First-principles data

With r²SCAN, we obtain for monoclinic SrAl₂TeO₆ in C2/c, no. 15 a rms displacement along one axis at 0 K (Sr) of 0.040 Å, a rms displacement along one axis at 0 K (Al) of 0.044 Å, a rms displacement along one axis at 0 K (Te) of 0.033 Å and a rms displacement along one axis at 0 K (O) of 0.059 Å.

Calculations on orthorhombic MoCoB in Pnma, no. 62 with r²SCAN yield a rms displacement along one axis at 0 K (Mo) of 0.030 Å, a rms displacement along one axis at 0 K (Co) of 0.035 Å and a rms displacement along one axis at 0 K (B) of 0.056 Å.

With r²SCAN+rVV10, we obtain for CuAuIn2Te4 in I-42m a rms displacement along one axis at 0 K (Cu) of 0.054 Å, a rms displacement along one axis at 0 K (Au) of 0.051 Å, a rms displacement along one axis at 0 K (In) of 0.044 Å and a rms displacement along one axis at 0 K (Te) of 0.041 Å.

Calculations on orthorhombic K₂LaCl₅ in Pnma, no. 62 with r²SCAN+rVV10 yield a rms displacement along one axis at 0 K (K) of 0.066 Å, a rms displacement along one axis at 0 K (La) of 0.040 Å and a rms displacement along one axis at 0 K (Cl) of 0.063 Å.